ZnSiP2 in Pca2_1 by HSE06 hybrid DFT -> magnetization M 0.0 Bohr magnetons per atom
SrIr3GaAl2 in P4/nmm by r²SCAN+rVV10 -> magnetization M 0.0 Bohr magnetons per atom
Al16Cu8Ag7S32Br in Cmm2 by r2SCAN meta-GGA -> magnetization M 0.0 Bohr magnetons per atom
SrTl2Sb4O12 in R-3 by r²SCAN+rVV10 -> magnetization M 0.0 Bohr magnetons per atom